## YHCl2 [P63/mmc, hexagonal], uniaxial [1-100] strain of +0.5%
PET-MAD-S 1.6+D3(BJ) (machine-learned potential) results
average volume per atom: 19.8 Å^3/atom

## VCo6Ge [P4/mmm, tetragonal]
optB88-vdW results
net magnetization: 0.52 μ_B/atom